{"compound": "wurtzite AlN", "space_group": "P63mc", "system": "Be on Al's site next to Mg on Al's site, charge 0, spin 1, about C1 symmetry, nucleus: N with 3 Al at 1.88 to 1.89 Å, with the most spin", "method": "HSE06", "isotropic hyperfine parameter A_iso of ¹⁴N [MHz]": 10.8, "axial part b of the ¹⁴N hyperfine interaction (A∥ = a_iso + 2b) [MHz]": 17.7, "e²Qq/h (¹⁴N) [MHz]": 5.77, "asymmetry parameter η": 0.01, "atomic spin population (Voronoi partitioning) [electrons]": 0.768, "site-projected net spin of s character (PAW sphere) [electrons]": 0.017}